Compound & Symmetry & System & Functional & Remark & Formation energy from the elements [eV/atom] & experimental value \\
\hline
Cr4OS3Cl4 & Pmm2, orthorhombic & - & r2SCAN meta-GGA & doubtful: it includes the strain energy of another functional's geometry & -1.32 & - \\
MnFePtNi5 & P4/mmm, tetragonal & - & DFT (PBEsol) & - & -0.11 & - \\
BiSbTe3 & - & sheet & DFT (PBEsol) & - & -0.13 & - \\
Sn3CdHgSe5 & Cm, monoclinic & - & PET-MAD-S 1.6 (machine-learned potential) & - & -0.41 & - \\
monoclinic WO3 & P21/c & - & DFT (PBEsol) & - & -2.21 & formation enthalpy = -201.45 kcal/mol (298 K, yellow form) \\
GaAl3O6 & R-3 & R-3 order with 50% unlike pairs & DFT (PBE) & - & -2.71 & - \\
Bi2NiAlO6 & P4/mmm, tetragonal & - & DFT (PBE) & - & -1.42 & - \\
WTeO6 & P4/mmm & - & DFT (PBE) & - & -1.40 & - \\
KScV2F10 & Pmma & - & PBE+U & - & -3.50 & - \\
Ga3P2As & P3m1, trigonal & - & DFT (PBEsol) & - & -0.37 & - \\
AgSn2 & R-3m, rhombohedral & - & DFT (PBE) & - & 0.08 & - \\
TaAl2 & Fm-3m, cubic & - & SevenNet-l3i5 (machine-learned potential) & - & 0.61 & - \\